r2SCAN on r2SCAN+rVV10 geometries run on amorphous La₂Si₂O₇ network, reaction La-O + H2S → La-SH + H-O of one molecule with one La-O bond, lowest identified by screening such bonds (remark: barely checked against measurements; a learned potential made the glass; probably about 0.2 eV too low, to judge by coupled cluster on molecules; the search is unsure in glasses with a metal; the molecule may have easier ways to react; the attacked bond doesn't fully break) finished: reaction barrier measured from the free molecule and the empty glass = -0.06 eV
DD-RSH-CAM run on 2H-molybdenum ditelluride, Niᵢ center finished: shortest Ni–Te bond length, q = +2 = 2.74 Å, shortest Ni–Te bond length, q = +1 = 2.51 Å
RPBE run on RuSi [Pm-3m], in biaxial tension in (110), equal strains in the plane, free along its normal finished: in-plane Cauchy stress (σ1 + σ2)/2 under 0.8% biaxial strain = 2.85 GPa, in-plane Cauchy stress (σ1 + σ2)/2 under 2% biaxial strain = 6.79 GPa, in-plane Cauchy stress (σ1 + σ2)/2 under 4% biaxial strain = 12.5 GPa
r²SCAN run on a-InGaZnO₄ (cooling rate 3 K/ps), O atom (bonded to 2 Ga and 1 Zn; 3.43 Å from the defect) at an O vacancy (charge +2; the missing O was bonded to 1 Ga and 2 Zn; nearest metals Zn at 2.2 Å, Ga at 2.7 Å, Zn at 2.8 Å, Zn at 3.0 Å and Ga at 3.5 Å) (remark: not checked against measurements; a learned potential made the glass; includes a lasting rearrangement of the glass; without the cell's charged background, about 0.2 eV higher per unit of positive charge; with the core hole its sign may differ) finished: initial-state O 1s core-level binding energy shift relative to the O average in the defect-free film = 0.33 eV, O 1s binding energy shift in the initial-state approximation, relative to the same atom without the defect = 0.10 eV